DFT results

decomposition of surface-bound CH₃C(O)₂CHC(CH)O to surface-bound CH₃C(O)₂CHC(C)O and hydrogen adatom on Ru(101̄1) / RPBE//rev-vdW-DF2 / intrinsic activation energy of the surface step, from the adsorbed reactant 0.48 eV
the reaction SiH2OC(CH3)(CHC(CH3)(O))* → acac* + SiH2* on Mo(321), acac: acetylacetonate / optB88-vdW//rev-vdW-DF2 (remark: the same calculation in rev-vdW-DF2 missed its lab check) / intrinsic activation energy of the surface step, from the adsorbed reactant 0.52 eV
reaction Rh(cod)(Cp)* → Rh(Cp)* + cod* on Rh(111) precovered with 3.8 NH per nm², 1.57 nm² cell, cod: 1,5-cyclooctadiene / optB88-vdW//rev-vdW-DF2 (remark: the same calculation in rev-vdW-DF2 missed its lab check on clean surfaces' barriers; DFT didn't follow the whole path) / intrinsic activation energy of the surface step, from the adsorbed reactant 1.97 eV / transition-state energy referenced to the vapour-phase reactant 0.77 eV
*CH₂CHCH → *C₂H₂ + *CH₂ on the Si-terminated (111) facet of CoSi₂ / optB88-vdW//rev-vdW-DF2 (remark: the same calculation in rev-vdW-DF2 missed its lab check) / intrinsic activation energy of the surface step, from the adsorbed reactant 1.01 eV
the reaction MoH2Cp2* → MoH2(cyclo[CCHCHCHCH])(Cp)* + H* on Si-terminated hexagonal MoSi2(10-11) / rev-vdW-DF2 (remark: this method missed its lab check) / intrinsic activation energy of the surface step, from the adsorbed reactant 0.87 eV / transition-state energy referenced to the vapour-phase reactant -0.37 eV
reaction Ta(CH3NCH2)* → Ta* + CH3NCH2* on N-terminated ε-TaN(10-11) / rev-vdW-DF2 (remark: this method missed its lab check) / intrinsic activation energy of the surface step, from the adsorbed reactant 1.43 eV
the reaction CH3CH2CH* → CH3CH2C* + H* on Ni/Si-terminated NiSi(111) / rev-vdW-DF2 (remark: this method missed its lab check) / intrinsic activation energy of the surface step, from the adsorbed reactant 1.16 eV
Al(iPr-amd)(CH₃)₂* → Al(CH₃)₂* + iPr-amd* on Al/Ni-terminated NiAl(110), iPr-amd: N,N'-diisopropylacetamidinate / RPBE//rev-vdW-DF2 (remark: the reactant is unbound in this method, so this means little) / intrinsic activation energy of the surface step, from the adsorbed reactant 1.03 eV